Calculated properties

harmonic transition-state theory on RPBE//rev-vdW-DF2 gives Mo(NH2)Cl4* decomposition to Mo(NH2)Cl3* + Cl* over Mo/N-terminated β-Mo2N(001) a log₁₀ of the forward rate constant kf (s⁻¹) at 200 °C of 9.8, a log₁₀ of the forward rate constant kf (s⁻¹) at 300 °C of 10.3, a log₁₀ of the forward rate constant kf (s⁻¹) at 400 °C of 10.7 and a log10 of the site-normalized backward rate constant in s⁻¹ at unit coverages, 300 °C of 5.3.

harmonic transition-state theory on optB88-vdW//rev-vdW-DF2 gives acac* + H2O* → Hacac* + OH* on Ru(10-11) (Hacac: acetylacetone (enol), acac: acetylacetonate) (remark: the same calculation in rev-vdW-DF2 missed its lab check on barriers; the saddle is mainly another motion than the bond's breaking) a log10 of the forward rate constant in s⁻¹ at 200 °C, per site at unit coverages of 6.9, a log10 of the forward rate constant in s⁻¹ at 300 °C, per site at unit coverages of 7.8, a log10 of the forward rate constant in s⁻¹ at 400 °C, per site at unit coverages of 8.3 and a log10 of the site-normalized backward rate constant in s⁻¹ at unit coverages, 300 °C of 9.1.

harmonic transition-state theory on rev-vdW-DF2 gives the elementary step Rh(cyclo[CCHCHCHCH])(COD)* → Rh(COD)* + cyclo[CCHCHCHCH]* over Rh(211) (cod: 1,5-cyclooctadiene) (remark: this method missed its lab check on barriers; no saddle, and the path may rise further) a log₁₀ of the forward rate constant kf (s⁻¹) at 200 °C of 7.5, a log₁₀ of the forward rate constant kf (s⁻¹) at 300 °C of 8.5, a log₁₀ of the forward rate constant kf (s⁻¹) at 400 °C of 9.2 and a log10 of the site-normalized backward rate constant in s⁻¹ at unit coverages, 300 °C of 4.3.

harmonic transition-state theory on r2SCAN+rVV10//rev-vdW-DF2 gives the reaction cyclo[CCHCHCHCHCH]* → cyclo[CCCHCHCHCH]* + H* on Mo/Si-terminated tetragonal MoSi2(110) (remark: the same calculation in rev-vdW-DF2 missed its lab check on barriers) a log₁₀ of the forward rate constant kf (s⁻¹) at 200 °C of 10.3, a log₁₀ of the forward rate constant kf (s⁻¹) at 300 °C of 10.8, a log₁₀ of the forward rate constant kf (s⁻¹) at 400 °C of 11.2 and a log10 of the site-normalized backward rate constant in s⁻¹ at unit coverages, 300 °C of 7.6.

harmonic transition-state theory on r2SCAN+rVV10//rev-vdW-DF2 gives CH3C(C)CH2* → CH3C(C)CH* + H* on Mo(110) (remark: the same calculation in rev-vdW-DF2 missed its lab check on barriers) a log₁₀ of the forward rate constant kf (s⁻¹) at 200 °C of 9.8, a log₁₀ of the forward rate constant kf (s⁻¹) at 300 °C of 10.5, a log₁₀ of the forward rate constant kf (s⁻¹) at 400 °C of 11.0 and a log10 of the site-normalized backward rate constant in s⁻¹ at unit coverages, 300 °C of 3.5.

harmonic transition-state theory on rev-vdW-DF2 predicts that the reaction SiH2I2* → SiHI2* + H* on Si-terminated CoSi2(111) precovered with 4.0 (Cp) per nm² (A = 1.49 nm²) (remark: this method missed its lab check on clean surfaces' barriers) has a log₁₀ of the forward rate constant kf (s⁻¹) at 200 °C of 4.4, a log₁₀ of the forward rate constant kf (s⁻¹) at 300 °C of 5.9, a log₁₀ of the forward rate constant kf (s⁻¹) at 400 °C of 6.9 and a log10 of the reactive sticking probability at 300 °C, assuming no blocking by the layer of -6.4.

harmonic transition-state theory on r2SCAN+rVV10//rev-vdW-DF2 predicts that dissociation of adsorbed cyclo[CCHCHCHCHCH] into cyclo[CCHCHCCHCH]* and H* on W(110) (remark: the same calculation in rev-vdW-DF2 missed its lab check on barriers) has a log₁₀ of the forward rate constant kf (s⁻¹) at 200 °C of 5.2, a log₁₀ of the forward rate constant kf (s⁻¹) at 300 °C of 6.6, a log₁₀ of the forward rate constant kf (s⁻¹) at 400 °C of 7.5 and a log10 of the site-normalized backward rate constant in s⁻¹ at unit coverages, 300 °C of 3.3.

harmonic transition-state theory on RPBE//rev-vdW-DF2 predicts that CH3NCH2(a) → CH3NCH(a) + H(a) on the Si-terminated (110) face of Mo3Si has a log₁₀ of the forward rate constant kf (s⁻¹) at 200 °C of 7.2, a log₁₀ of the forward rate constant kf (s⁻¹) at 300 °C of 8.3, a log₁₀ of the forward rate constant kf (s⁻¹) at 400 °C of 9.2, a log10 of the site-normalized backward rate constant in s⁻¹ at unit coverages, 300 °C of 11.2 and a reactive sticking coefficient at 300 °C (log10) of -4.4.

harmonic transition-state theory on r2SCAN+rVV10//rev-vdW-DF2 gives the reaction RhF6* + Si* → RhF5* + SiF* on Si-terminated MnP-type RhSi(011) (axes b < a < c) (remark: the same calculation in rev-vdW-DF2 missed its lab check on barriers; the path may rise further; a lower minimum lies just before the saddle; only an estimate, as no saddle converged) a log10 of the forward rate constant in s⁻¹ at 200 °C, per site at unit coverages of 13.0, a log10 of the forward rate constant in s⁻¹ at 300 °C, per site at unit coverages of 13.0 and a log10 of the forward rate constant in s⁻¹ at 400 °C, per site at unit coverages of 13.0.

harmonic transition-state theory on optB88-vdW//rev-vdW-DF2 gives the dissociation step *CH3NH2 → *CH3 + *NH2 on the (110) facet of NiAl terminated by both Al and Ni (remark: the same calculation in rev-vdW-DF2 missed its lab check on barriers) a log₁₀ of the forward rate constant kf (s⁻¹) at 200 °C of -6.5, a log₁₀ of the forward rate constant kf (s⁻¹) at 300 °C of -2.8, a log₁₀ of the forward rate constant kf (s⁻¹) at 400 °C of -0.2, a log10 of the site-normalized backward rate constant in s⁻¹ at unit coverages, 300 °C of -0.3 and a reactive sticking coefficient at 300 °C (log10) of -10.3.

harmonic transition-state theory on rev-vdW-DF2 predicts that the AlH(CH3)2Cl* → Al(CH3)2Cl* + H* step on the Al-terminated γ-TiAl(110) slab (remark: this method missed its lab check on barriers; a bond is so stretched that an adsorbate may be little more than its pieces; the saddle has no imaginary mode on a rigid slab) has a log₁₀ of the forward rate constant kf (s⁻¹) at 200 °C of 12.1, a log₁₀ of the forward rate constant kf (s⁻¹) at 300 °C of 12.1 and a log₁₀ of the forward rate constant kf (s⁻¹) at 400 °C of 12.2.

harmonic transition-state theory on r2SCAN+rVV10//rev-vdW-DF2 predicts that the reaction Sc(MeCp)2* → Sc(cyclo[C(CH2)CHCHCHCH])(MeCp)* + H* on Al/Sc-terminated Al3Sc(111) (remark: the same calculation in rev-vdW-DF2 missed its lab check on barriers) has a log₁₀ of the forward rate constant kf (s⁻¹) at 200 °C of 1.0, a log₁₀ of the forward rate constant kf (s⁻¹) at 300 °C of 3.1, a log₁₀ of the forward rate constant kf (s⁻¹) at 400 °C of 4.6 and a log10 of the site-normalized backward rate constant in s⁻¹ at unit coverages, 300 °C of 2.8.

harmonic transition-state theory on RPBE//rev-vdW-DF2 predicts that the reaction Cu(acac)2* → Cu(acac)* + acac* on Al-terminated θ-CuAl2(001) precovered with 21.9 Cu per nm² (1.83 nm² cell, acac: acetylacetonate) (remark: the surface itself rearranges; the layer rearranges into a lower form than its reference; an adsorbed state may be short-lived; it may split as it lands; the barrier may be far too high, as the path may not begin at the reactant's lowest pose; counts from the reactant's rearranged layer; the layer is metastable; may be too fast, as any rise to the separated fragments isn't counted) has a log₁₀ of the forward rate constant kf (s⁻¹) at 200 °C of 13.0, a log₁₀ of the forward rate constant kf (s⁻¹) at 300 °C of 13.1 and a log₁₀ of the forward rate constant kf (s⁻¹) at 400 °C of 13.1.

harmonic transition-state theory on rev-vdW-DF2 gives scission of surface-bound SiCl(CH3)3 into surface-bound SiCl(CH3)2 and CH3 on Ir(111) (remark: this method missed its lab check on barriers; a lower path, on which other bonds change too, may exist) a log₁₀ of the forward rate constant kf (s⁻¹) at 200 °C of -2.5, a log₁₀ of the forward rate constant kf (s⁻¹) at 300 °C of 0.0, a log₁₀ of the forward rate constant kf (s⁻¹) at 400 °C of 1.7, a log10 of the site-normalized backward rate constant in s⁻¹ at unit coverages, 300 °C of -9.1 and a reactive sticking coefficient at 300 °C (log10) of -10.9.

harmonic transition-state theory on r2SCAN+rVV10//rev-vdW-DF2 predicts that the reaction Ir(acac)(CO)* → Ir(acac)* + CO* on Al/Ir-terminated IrAl(110) (acac: acetylacetonate) (remark: the same calculation in rev-vdW-DF2 missed its lab check on barriers; the barrier may be far too high, as the path may not begin at the reactant's lowest pose) has a log₁₀ of the forward rate constant kf (s⁻¹) at 200 °C of 5.0, a log₁₀ of the forward rate constant kf (s⁻¹) at 300 °C of 6.7, a log₁₀ of the forward rate constant kf (s⁻¹) at 400 °C of 7.9 and a log10 of the site-normalized backward rate constant in s⁻¹ at unit coverages, 300 °C of 6.8.

harmonic transition-state theory on rev-vdW-DF2 gives SiHCH3(a) → SiCH3(a) + H(a) on the Si-terminated (10-12) face of NbSi2 (remark: this method missed its lab check on barriers) a log₁₀ of the forward rate constant kf (s⁻¹) at 200 °C of 13.0, a log₁₀ of the forward rate constant kf (s⁻¹) at 300 °C of 13.1, a log₁₀ of the forward rate constant kf (s⁻¹) at 400 °C of 13.1 and a log10 of the site-normalized backward rate constant in s⁻¹ at unit coverages, 300 °C of 9.7.